Simulation summary

polar o-ZrO2 with 12.5% of the cations replaced by Gd and 3.12% of the O sites left vacant as compensation, (001) film, 0% biaxial strain, Zr28Gd4O62 SQS cell, homogeneous polarization switching via the tetragonal phase by r2SCAN+rVV10 (remark: not checked against measurements; a more distorted form of the stress-free polar phase is lower; the tetragonal structure is distorted; the reversed state isn't stable) -> barrier to reach the tetragonal phase 8.1 meV per formula unit